DFT results

Q: What does r2SCAN+rVV10 give for RbAg2TaTe4 (Ama2)?
A: The E_form is -0.5 eV per atom.

Task: estimate the r2SCAN+rVV10 result for Y₃AuS (Pnma).
Answer: E_form -1.3 eV per atom

Task: estimate the r2SCAN+rVV10 result for Tl5S2Br (I4/mcm).
Answer: E_form -0.5 eV per atom

Task: estimate the DFT-r2SCAN result for HfTi₂Ni₂Pd₂As₄ (Pm).
Answer: E_form -0.7 eV per atom

Task: estimate the DFT-r2SCAN result for Li₂AgTcF₈ (Cmmm).
Answer: E_form -2.4 eV per atom

Q: What does DFT-r2SCAN give for Rh₉IrZn₂ (P4/mmm)?
A: The E_form is -0.1 eV per atom.

Task: estimate the r2SCAN+U result for Ac₂FeIrO₈ (P1̄).
Answer: E_form -2.1 eV per atom

Q: What does r2SCAN+rVV10 give for CsLiSnCl₄ (P2₁/m)?
A: The E_form is -1.8 eV per atom.

Task: estimate the DFT-r2SCAN result for Rh2MnAl (Fm-3m).
Answer: E_form -0.8 eV per atom

Q: What does DFT-r2SCAN give for CsRb2Sn2F7 (C2/m)?
A: The E_form is -2.7 eV per atom.

Q: What does DFT-r2SCAN give for Mn₆Rh₅Au (Immm)?
A: The E_form is -0.4 eV per atom.

Q: What does r2SCAN+rVV10 give for RbTl₂TcBr₈ (P2/m)?
A: The E_form is -0.9 eV per atom.